Computed values

zinc-blende gallium phosphide [F-43m, No. 216], pair made of a S-on-P substitution and a S-on-P substitution, charge +1, spin 1/2, about C2v symmetry, nucleus: S with 4 Ga at 2.38 to 2.53 Å, part of the defect, 2.53 Å from the atom with the most spin, mean of 2 alike
functional: r2SCAN on HSE06 geometries
remark: this charge is never the stable one; the isotropic part lacks core polarization
³³S hfcc a_iso: 115 MHz
uniaxial hyperfine constant (A∥ − a)/2 of sulfur-33: 6.05 MHz

4H-silicon carbide [P63mc, No. 186], pair made of a Si-site vacancy and a S-on-C substitution, 4H polytype, charge -1, spin 1/2, on the hexagonal site of C and the quasi-cubic site of Si, about C1 symmetry, nucleus: S with 3 Si at 2.16 to 2.18 Å, part of the defect, 3.02 Å from the atom with the most spin
functional: DD-PBE0 on HSE06 geometries
remark: the isotropic part lacks core polarization
³³S hfcc a_iso: 5.62 MHz
uniaxial hyperfine constant (A∥ − a)/2 of sulfur-33: 1.63 MHz

diamond-cubic Ge [Fd-3m], Al on Ge's site next to S on Ge's site, at the measured lattice, charge 0, spin 1/2, about C3v symmetry, nucleus: S with 1 Al at 2.41 Å and 3 Ge at 2.51 to 2.52 Å, part of the defect, 2.51 Å from the atom with the most spin
functional: r2SCAN on HSE06 geometries
remark: the cell is far too small for this state; sensitive to the k-mesh; the isotropic part lacks core polarization
³³S hfcc a_iso: 248 MHz
uniaxial hyperfine constant (A∥ − a)/2 of sulfur-33: 4.67 MHz

wurtzite aluminum nitride [P63mc, No. 186], pair made of a S-on-N substitution and a Hf-on-Al substitution, charge +1, spin 1/2, about Cs symmetry, nucleus: S with 3 Al at 2.21 Å and 1 Hf at 2.41 Å, part of the defect, 2.41 Å from the atom with the most spin
functional: r2SCAN on HSE06 geometries
remark: the isotropic part lacks core polarization
³³S hfcc a_iso: -12.0 MHz
uniaxial hyperfine constant (A∥ − a)/2 of sulfur-33: -0.88 MHz